Computed values

Calculations on the neutral N interstitial in La-Mn-Al compound LaMnAl3 [Pm-3m, #221] (pure-element reservoirs, 40-atom supercell) with LDA (remark: doubtful: it includes the strain energy of another functional's geometry) yield a defect formation energy of -1.42 eV. With PBEsol+D3(BJ), we obtain for Ga at the Si position (site 2 of 2) in MgHgSi2As4 [I-4, #82] (1 of 16 replaced) a calculated largest energy gap near the Fermi level of 0.664 eV and a calculated E_LUMO − E_HOMO of 0.000 eV. Calculations on the (110) face of Nb-Cr-Ru compound Nb2CrRu [P4/mmm, #123] (thickness t = 6.6 Å) with WC yield a total magnetic moment per atom of 0.35 Bohr magnetons per atom. With r²SCAN+D3(BJ), we obtain for the Ca-Cu-Zn compound CaCu2Zn9 [P6/mmm, #191] a DOS near EF (about ±0.4 eV) of 0.235 states/eV per atom. Calculations on Li6TaNb4VCo6Al6 [P1, #1] with SG4 yield a volume of 13.0 Å3/atom. Calculations on P at the Se position in skippenite (Bi2Se2Te) [R-3m, #166] (1 of 14 replaced) with rVV10 (remark: doubtful) yield a net μ_spin per cell of 0.245 μ_B and a maximum local spin moment of 0.062 μ_B. Calculations on the (110) face of mercury lead bromide HgPb2Br4 [C2/m, #12] (thickness t = 8.4 Å) with HSE06 (remark: doubtful: it includes the strain energy of another functional's geometry) yield an E_surf of 0.09 J/m². With TM, we obtain for a 2D sheet of Sb2SSeTe [C2/m, #12] (2L) an IP of 4.91 eV. Calculations on the scandium niobium boride Sc2NbB6 [P6/mmm, #191] with r2SCAN yield a volume of 9.6 Å3/atom. With HSE06, we obtain for the (110) face of iron germanide Fe4Ge [I4/m, #87] (thickness t = 8.7 Å) a calculated bandgap energy of 0.00 eV. Calculations on the neutral Se vacancy in a sheet of InSbSeTe2 (pure-element reservoirs, 35-atom supercell) with PBEsol+D3 (remark: doubtful: it includes the strain energy of another functional's geometry) yield a defect formation energy of 2.43 eV. With SevenNet-l3i5 (machine-learned potential), we obtain for Mn6AlGa2B6 [C2/m] an E_form of -0.43 eV per atom.